HSE06 run on cubic LiMgIrSn [F-43m, No. 216] finished: bulk modulus = 114 GPa
PET-OMat-S (machine-learned potential) run on orthorhombic BaCa3BiTe2Br [Immm, No. 71] finished: bulk modulus = 28 GPa
MACE-MPA-0 (machine-learned potential) run on trigonal Hf2CoZnGe2 [P3m1, No. 156] finished: bulk modulus = 140 GPa
PBEsol run on rhombohedral Ba3MgO4 [R-3c, No. 167] finished: bulk modulus = 77 GPa
HSE06 run on tetragonal Ta4Au [I4/m, No. 87] finished: bulk modulus = 204 GPa
PBEsol run on Sr2MnCdO2Se2 [Cm] finished: bulk modulus = 58 GPa
PBEsol run on monoclinic RbGeH3 [P2_1/m, No. 11] finished: bulk modulus = 13 GPa
PBEsol run on Sr2RuAgN [P4/mmm] finished: bulk modulus = 72 GPa
PBEsol run on orthorhombic Ag2GeSiSe4 [Fmm2, No. 42] finished: bulk modulus = 47 GPa
MACE-MPA-0 (machine-learned potential) run on rhombohedral PbSc2HfO6 [R3, No. 146] finished: bulk modulus = 141 GPa
MACE-MPA-0 (machine-learned potential) run on cubic ScPdAuZn [F-43m, No. 216] finished: bulk modulus = 102 GPa
r²SCAN run on cubic PdSn2 [Fm-3m, No. 225] finished: bulk modulus = 91 GPa
PBEsol run on monoclinic SrPbCdO2Br2 [Cm, No. 8] finished: bulk modulus = 40 GPa
PET-OMat-S (machine-learned potential) run on tetragonal InTi2Mo [P4/mmm, No. 123] finished: bulk modulus = 118 GPa
PBEsol run on hexagonal YHf2B6 [P6/mmm, No. 191] finished: bulk modulus = 232 GPa
PET-OMat-S (machine-learned potential) run on AlNbMo4 [P-3m1] finished: bulk modulus = 200 GPa
HSE06 run on cubic BaSrAuAs [F-43m, No. 216] finished: bulk modulus = 40 GPa
PET-MAD-S 1.6 (machine-learned potential) run on monoclinic Zr3Ti6C2N [C2/m, No. 12] finished: bulk modulus = 127 GPa
PBEsol run on tetragonal Mg5GaSn [P4/mmm, No. 123] finished: bulk modulus = 45 GPa
PBEsol run on tetragonal Cs2CaCdBi2 [P-4m2, No. 115] finished: bulk modulus = 18 GPa
PBEsol run on tetragonal Zr2N2O [I4/mmm, No. 139] finished: bulk modulus = 156 GPa
Stillinger-Weber (force field) run on monoclinic CdHg4Se2STe2 [Cm, No. 8] finished: bulk modulus = 50 GPa
PBEsol run on tetragonal AuIn4AlTe8 [P-42m, No. 111] finished: bulk modulus = 28 GPa
PET-OMAD-S (machine-learned potential) run on tetragonal BaAu2P2 [I4/mmm, No. 139] finished: bulk modulus = 86 GPa